DFT results

oxygen vacancy with incorporated fluorine near the interface between amorphous HfO2 and the amorphous In2O3 beneath it, a-In2O3 side of interface 1, d = 6.5 Å by DFT-r2SCAN (remark: one site in one model; shallow levels aren't counted) -> stable charge state across the a-In2O3 band gap 1 e